Calculated properties

Task: estimate the PET-OMat-S+D3(BJ) (machine-learned potential) result for As2Te2S (C2/m, no. 12).
Answer: formation energy -0.04 eV atom⁻¹

Q: What does DFT (PBEsol) give for Ti2TaMn3 (P4/mmm, no. 123)?
A: The formation energy is -0.30 eV atom⁻¹.

Q: What does MACE-MPA-0 (machine-learned potential) give for Pd3Pt3Ge8 (P2/m, no. 10)?
A: The formation energy is -0.35 eV atom⁻¹.

Task: estimate the DFT (r2SCAN) result for ordered Mg0.5Cd0.25Hg0.25Te0.5Se0.5 (P1, no. 1).
Answer: formation energy -0.84 eV atom⁻¹

Task: estimate the DFT (LDA) result for YHSe2 (P21/m, no. 11) (remark: doubtful: it includes the strain energy of another functional's geometry).
Answer: formation energy -1.18 eV atom⁻¹

Task: estimate the WC result for In6AlAs6Sb (R3m, no. 160) (remark: doubtful: it includes the strain energy of another functional's geometry).
Answer: formation energy -0.19 eV atom⁻¹

Task: estimate the hybrid DFT (HSE06) result for AgAl5 (P-3m1, no. 164) (remark: doubtful: it includes the strain energy of another functional's geometry).
Answer: formation energy 0.00 eV atom⁻¹

Task: estimate the DFT (r2SCAN) result for Y2RhAl4Ge2 (I4/mmm, no. 139).
Answer: formation energy -0.84 eV atom⁻¹